First-principles data

CuZnGa4 [I4/mcm]
functional: r2SCAN, from the Fermi surface
mean plasma energy ħω_p: 6.75 eV

Ba2MgCd6 [P-3m1]
functional: r2SCAN, from the Fermi surface
mean plasma energy ħω_p: 4.23 eV

MgVB4 [P6/mmm]
functional: r2SCAN, from the Fermi surface
mean plasma energy ħω_p: 3.75 eV

Mg3TcN4 [Pmn21]
functional: r2SCAN, from the Fermi surface
mean plasma energy ħω_p: 0.47 eV

CuNbTe2 [P2_1/m]
functional: r2SCAN+rVV10, from the Fermi surface
mean plasma energy ħω_p: 2.02 eV

Sr2AgAl3 [Cm]
functional: r2SCAN, from the Fermi surface
mean plasma energy ħω_p: 3.48 eV

RbHfSe2 [P-3m1]
functional: r2SCAN+rVV10, from the Fermi surface
mean plasma energy ħω_p: 3.51 eV

YPdAg [Pnma]
functional: r2SCAN+rVV10, from the Fermi surface
mean plasma energy ħω_p: 3.84 eV

Co2Al2Si [P-3m1]
functional: r2SCAN, from the Fermi surface
mean plasma energy ħω_p: 5.00 eV

orthorhombic MnFeP [Pnma]
functional: r2SCAN, from the Fermi surface
mean plasma energy ħω_p: 1.48 eV

Ba4Zn3Ga [Pmm2]
functional: r2SCAN+rVV10, from the Fermi surface
mean plasma energy ħω_p: 2.44 eV

Ti2NbO6 [P42/mnm]
functional: r2SCAN, from the Fermi surface
mean plasma energy ħω_p: 2.62 eV

beta-nickel monoaluminide
functional: r2SCAN, from the Fermi surface
mean plasma energy ħω_p: 7.35 eV

CaAu4Ge2 [Cmmm]
functional: r2SCAN, from the Fermi surface
mean plasma energy ħω_p: 6.06 eV

Sr5Ge3 [I4/mcm]
functional: r2SCAN, from the Fermi surface
mean plasma energy ħω_p: 1.17 eV

Ni3Zn4 [P6_3/m]
functional: r2SCAN, from the Fermi surface
mean plasma energy ħω_p: 4.94 eV

Mg4CuIn [C2/c]
functional: r2SCAN, from the Fermi surface
mean plasma energy ħω_p: 5.45 eV

Y2Ni2Sn [Immm]
functional: r2SCAN+rVV10, from the Fermi surface
mean plasma energy ħω_p: 3.58 eV

Sc3Cu2Ga [P-3m1]
functional: r2SCAN, from the Fermi surface
mean plasma energy ħω_p: 4.20 eV

Nb4H3Se2S6 [P6_3/mmc]
functional: r2SCAN+rVV10, from the Fermi surface
mean plasma energy ħω_p: 0.91 eV

A15 Ti3Au
functional: r2SCAN, from the Fermi surface
mean plasma energy ħω_p: 2.56 eV

TaIr4Al3 [P4/mmm]
functional: r2SCAN, from the Fermi surface
mean plasma energy ħω_p: 4.83 eV

Ti8ON7 [Fm-3m]
functional: r2SCAN, from the Fermi surface
mean plasma energy ħω_p: 4.52 eV

Pt5Se4 [P2_1/c]
functional: r2SCAN, from the Fermi surface
mean plasma energy ħω_p: 3.24 eV

InSb4Te7 [P-3m1]
functional: r2SCAN, from the Fermi surface
mean plasma energy ħω_p: 1.58 eV

CrB-type vanadium monoboride
functional: r2SCAN, from the Fermi surface
mean plasma energy ħω_p: 4.13 eV

NiRhSn4 [P4/mmm]
functional: r2SCAN, from the Fermi surface
mean plasma energy ħω_p: 5.27 eV

HfTi4N4 [I4/m]
functional: r2SCAN, from the Fermi surface
mean plasma energy ħω_p: 4.06 eV

ScCuSi [P-62m]
functional: r2SCAN, from the Fermi surface
mean plasma energy ħω_p: 2.15 eV

TaPt [P4/mmm]
functional: r2SCAN, from the Fermi surface
mean plasma energy ħω_p: 6.58 eV

ScCrMn [Amm2]
functional: r2SCAN, from the Fermi surface
mean plasma energy ħω_p: 1.04 eV

Nb12RhSn3 [Pmmm]
functional: r2SCAN, from the Fermi surface
mean plasma energy ħω_p: 2.21 eV